Computed values

crystal, space group, system, functional, remark, result
"hydroxylated monoclinic HfO₂(-111) surface (2.3 terminal OH/nm², 2.3 bridging OH/nm²)", -, "C atom (in C12H30N4W; bonded to N and 3 C; C-N 1.44 Å, C-C 1.53 to 1.54 Å) of reacted W(NtBu)2(NMe2)2 (turned into C12H31N4OW (with OH from the slab, on Hf and O)), coverage 0.57 per nm²", HSE06 ΔSCF on r²SCAN+rVV10 geometries, "its lab check passed, but had no case like this; other products may be lower", binding energy Eb of the carbon 1s level with respect to the vacuum level of the surface without adsorbates (calibrated to one measured line) 291.43 eV
amorphous In-Zn oxide (In:Zn = 5:1), -, "O atom (bonded to 4 In at 2.10 to 2.27 Å), defect-free, quenched sample 4", r2SCAN meta-GGA, such values missed their lab check; a learned potential made the glass, oxygen-17 quadrupolar coupling C_Q 2.50 MHz; electric-field-gradient (EFG) asymmetry η 0.45
InGaZnO₄ with an amorphous structure, -, "one Ar atom, at one cell's lowest site, centred 2.29 Å from the nearest atom of the undisturbed glass, closest contact Ar to Zn 2.83 Å, at rest", r²SCAN+rVV10, a learned potential made the glass; bonds of the glass change, net atomic charge on Ar (Bader) -0.03 e; maximum host-atom displacement 2.09 Å; E_strain (glass) 0.39 eV; residual strain energy after gas removal 0.29 eV
Ti₃AlC(001)–amorphous HfO₂–Ti₃AlC(001) junction, -, O atom (bonded to 4 Hf at 2.04 to 2.56 Å; 3.2 Å from the defect's centre; 4.5 Å into the amorphous HfO2 from the electrode's outer plane) at F on O's site (1.8 Å into the amorphous HfO2 from the electrode's outer plane) in a stack, LAK ΔSCF on r²SCAN geometries, atoms' shifts narrowly missed their lab check; one small model of the interface; the stack's own moments are left out; the shift's zero is unsure by a few tenths of an eV, O 1s binding energy shift with respect to the average in defect-free amorphous HfO₂ at 3–5.5 Å from the metal -0.23 eV
unsupported 6-cation-layer ZrO₂ (100) slab cleaved from the cubic Fm-3m phase, -, with 2 H2O taken up on each face per 26 Å² cell, PBEsol on r²SCAN+rVV10 geometries, not checked against measurements, bulk energy of the parent phase with respect to monoclinic P21/c bulk 143.3 meV per cation
hydrolysis of the Ge–O bond in the GeO₂ cluster model Ge(OGeH₃)₂(OH)-OGeH₃ by H2O in aqueous solution, -, "3 further explicit waters, in pure water, associative path", ωB97M-V/C-PCM//B3LYP-D4, this method missed its lab check, "free energy of activation ΔG_act (25 °C, max. rise from reactants or any prior minimum) 60.4 kJ mol⁻¹; log10 of the per-bond transition state theory rate in s⁻¹ at 25 °C in pure H2O 2.2"
"zinc blende Zn₀.₆₇Mg₀.₃₃O doped with In on 4.17% of cation sites, charge-compensated by cation vacancies on 2.08% of cation sites", -, "stress-free, one quasi-random Zn29Mg16In2O48 cell", r²SCAN+rVV10, -, average volume per cation 23.75 Å^3
HCOOH on Ru(10-15) precovered with 1.8 ethylbenzene molecules per nm², -, "1.69 nm² cell, PhEt: ethylbenzene", rev-vdW-DF2, an adsorbed state may be short-lived, Bader charge on the adsorbate (net) -0.59 e; adsorption-induced work function change 0.08 eV; maximum harmonic vibrational wavenumber of the adsorbate 3514 cm⁻¹
amorphous In-Ga oxide (In:Ga = 1:5), -, "O atom (bonded to 1 In and 3 Ga; to 1 In and 2 Ga without the defect; 3.77 Å from the defect) at an O vacancy with two H 4.0 and 5.8 Å away (charge +2; as one H on metal and a hydroxyl; the missing O was bonded to 3 Ga; the metals nearest to the vacant site are Ga at 2.1 Å, Ga at 2.2 Å, Ga at 2.6 Å, Ga at 2.8 Å and Ga at 3.0 Å)", r2SCAN meta-GGA, "such values missed their lab check; a learned potential made the glass; includes a lasting rearrangement of the glass; the sign means little, as η is near 1", oxygen-17 quadrupolar coupling C_Q -2.00 MHz; electric-field-gradient (EFG) asymmetry η 0.98
the reaction Ru(tmm)(CO)3* → Ru(tmm)(CO)2* + CO* on Al-terminated RuAl(100) precovered with 1.9 tmm per nm², -, "1.61 nm² cell, tmm: trimethylenemethane", rev-vdW-DF2, this method missed its lab check on clean surfaces' barriers, forward activation barrier from the adsorbed reactant 0.28 eV; ETS − E(gas-phase reactant) -1.30 eV
rutile-type SnO₂(110) slab with 1.6 HBr per nm² adsorbed on its originally bare surface, -, "removal of one surface atom as H2O(g), 1.29 nm² cell", rev-vdW-DF2//r²SCAN+rVV10, not checked against measurements; an upper bound; sensitive to the slab's thickness, "energy required for removal at the least strongly held site found, any ligands being taken from the surface 4.35 eV"
TiSi, No. 62, La substituting for Si (LaSi), r2SCAN meta-GGA, not checked against measurements, dissolution energy of La with elemental bulk La and Si as reference states 5.18 eV
unpassivated (010) face of β-Ga₂O₃, -, "ordered monolayer of the thiol C12H26S (R-SH → RS* + H*, R = dodecyl, H* on a surface anion), 1.46 molecules per nm², 1 per cell", optB88-vdW on rev-vdW-DF2 geometries, this kind of calculation missed its lab check; such changes were mostly too negative, "surface-dipole contribution to the work function change on coating (vacuum-level step, no band bending) -1.34 eV"
α-cristobalite SiO2(101) with 4.9 single silanols per nm², -, "C atom (bonded to H, O and 2 C; one of 4 alike) of intact adsorbed Zr(OiPr)4, coverage 0.61 per nm²", HSE06 ΔSCF on r²SCAN+rVV10 geometries, "not checked against measurements; at best metastable, as a reacted form is lower", "core-level C 1s binding-energy shift (relative to C bonded to H, O and 2 C in gaseous Zr(OiPr)4) -0.38 eV"
F out-diffusion at the Al/Co-terminated CoAl(110) surface, -, "the most weakly bound atom of an adsorbed layer of 4.4 F atoms/nm² (3 per cell), with the others left on the surface, from its most stable site up to 2.15 Å deep to that on the surface", BEEF-vdW + harmonic transition-state theory on rescaled rev-vdW-DF2 geometries and vibrations, not checked against measurements, common logarithm of the first-order rate constant (s⁻¹) at 200 °C 12.9; common logarithm of the first-order rate constant (s⁻¹) at 300 °C 12.9; common logarithm of the first-order rate constant (s⁻¹) at 400 °C 13.0
surface reaction Al(CH₃)₂Cl* + ZrCl₄* → Al(CH₃)₂Cl₂* + ZrCl₃* on Al-terminated D0_23-ZrAl₃(110), -, -, RPBE//rev-vdW-DF2, "the saddle is only one stage's, and another may be higher; DFT didn't follow the whole path", activation energy relative to the separately adsorbed reactants 1.04 eV
hydroxylated wurtzite ZnO(0001) (5.6 bridging OH/nm²), -, "surface Zn atom (bonded to 4 O; 1.3 Å below the adsorbate-free surface's top heavy atom; one of 2 alike) beside intact adsorbed Cl2, coverage 0.92 per nm²", HSE06 ΔSCF on r²SCAN+rVV10 geometries, "its lab check passed, but had no case like this; the slab has an unscreened polarization field; partly dissociated, with a bond stretched by over 18%; the slab's own field lowers the top's lines by roughly 0.2 eV against the substrate's; its calibration, in a metal, may not carry over; at best metastable, as a reacted form is lower; a bond of the surface opens", binding energy Eb of the zinc 2p3/2 level with respect to the vacuum level of the surface without adsorbates (calibrated to one measured line) 1024.77 eV
V_Al near the Al₂O₃/Al₀.₂₅Ga₀.₇₅N(0001) interface, -, "0.8 Å into the Al0.25Ga0.75N from interface 1, the Ga face, (0001), of Al0.25Ga0.75N against Al2O3, at a site bonded to 3 N + 1 O", r2SCAN meta-GGA, one site in one model; one charge is only metastable; the defect moves or rebonds away from this site; includes a wider rearrangement of the stack; not converged with the cell's size; the same calculation in HSE06 missed its lab check, (+4/+3) charge transition level above the VBM of Al₀.₂₅Ga₀.₇₅N -0.35 eV
As on Ga's site near the interface of HfO2 on GaAs(110), -, "7.1 Å into the GaAs from interface 2, the lower (110) face of GaAs against HfO2, at a site bonded to 4 As", TASK, one site in one model; the same calculation in HSE06 missed its lab check, (+2/+1) charge transition level above the VBM of GaAs 0.31 eV; (+1/0) charge transition level above the VBM of GaAs 0.73 eV; (0/-2) charge transition level above the VBM of GaAs 1.46 eV
MgZn7Se8, F-43m, "Si on Mg's site, an ordered alloy", HSE06 hybrid DFT, -, nearest-neighbor Si-Se distance (charge state +2) 2.31 Å; magnitude of the Si displacement from its lattice site for defect charge +2 0.00 Å; nearest-neighbor Si-Se distance (charge state 0) 2.42 Å; magnitude of the Si displacement from its lattice site for defect charge 0 1.56 Å
a-InGaZnO (In:Ga:Zn = 1:2:1), -, "Zn atom (neighbours O at 1.94, 1.96 and 2.05 Å; H at 1.66 Å; nearest metal Ga at 2.91 Å; 1.66 Å from the defect) at an O vacancy holding one H (charge +1; as H on metal; the missing O was bonded to 1 In and 2 Zn; nearest metals Zn at 1.9 Å, In at 1.9 Å, Zn at 1.9 Å, Ga at 3.5 Å and Ga at 3.7 Å)", LAK ΔSCF on r²SCAN geometries, "not checked against measurements; a learned potential made the glass; includes a lasting rearrangement of the glass; without the cell's charged background, about 0.2 eV higher per unit of positive charge", ΔEB(Zn 2p) with respect to the pristine-film Zn average 0.54 eV
the aqueous oxidation of the Si-H bond of SiH3-H by H2O2 with HF, -, "3 further explicit waters, etchant at 1 mol/L, its parts already together, one-step oxidation", ωB97M-V/SMD//B3LYP-D4, this method missed its lab check; the change with temperature is unreliable, "free energy of activation ΔG_act (80 °C, max. rise from reactants or any prior minimum) 147.7 kJ mol⁻¹; log₁₀(k_TST/s⁻¹) per bond (80 °C, [preassociated etchant] = 1 M) -9.0"
diffusion of the pair of substitutional Nb and a vacancy on Al sites along the Σ3 (111)[1-10] symmetric tilt grain boundary in CsCl-type IrAl, -, -, r2SCAN meta-GGA, not checked against measurements, "barrier height for diffusive migration along [1-10] 2.26 eV; barrier height for diffusive migration along [11-2] 2.26 eV; lowest activation energy for migration along the boundary minus that in the bulk -1.63 eV; migration barrier in the easiest direction minus the bulk's, plus the segregation energy -2.21 eV"
ZrC, No. 225, Zn substituting for Zr (ZnZr), optB86b-vdW on r²SCAN geometries, not checked against measurements, dissolution energy of Zn with elemental bulk Zn and Zr as reference states 6.48 eV